First-principles data

Ni1 Si1 in Pnma, No. 62, Al impurity, chemical-potential range limited by precipitation of the pure elements or by vacancies forming spontaneously, without other compounds as competing phases by RPBE on r2SCAN geometries (remark: not checked against measurements) → equilibrium activation energy of diffusion as an interstitial, from its most stable site (Ni-rich) 4.55 eV, equilibrium activation energy of diffusion as an interstitial, from its most stable site (Si-rich) 3.63 eV
Co1 Si2 in Fm-3m, No. 225, Li impurity, chemical-potential range limited by precipitation of the pure elements or by vacancies forming spontaneously, without other compounds as competing phases by r2SCAN (remark: not checked against measurements) → equilibrium activation energy of diffusion as an interstitial, from its most stable site (Co-rich) 2.59 eV, equilibrium activation energy of diffusion as an interstitial, from its most stable site (Si-rich) 2.59 eV
Si2 Ti1 in Fddd, No. 70, In impurity, chemical-potential range limited by precipitation of the pure elements or by vacancies forming spontaneously, without other compounds as competing phases by PBEsol on r2SCAN geometries (remark: not checked against measurements) → equilibrium activation energy of diffusion as an interstitial, from its most stable site (Ti-rich) 4.66 eV, equilibrium activation energy of diffusion as an interstitial, from its most stable site (Si-rich) 3.65 eV
Ti in P63/mmc, No. 194, Si impurity by r2SCAN (remark: this method missed its lab check) → equilibrium activation energy of diffusion as an interstitial, from its most stable site 2.60 eV
N1 Ti1 in Fm-3m, No. 225, Pd impurity, chemical-potential range limited by precipitation of the pure elements or by vacancies forming spontaneously, without other compounds as competing phases by RPBE on r2SCAN geometries (remark: not checked against measurements) → equilibrium activation energy of diffusion as an interstitial, from its most stable site (Ti-rich) 6.16 eV, equilibrium activation energy of diffusion as an interstitial, from its most stable site (N-rich) 7.05 eV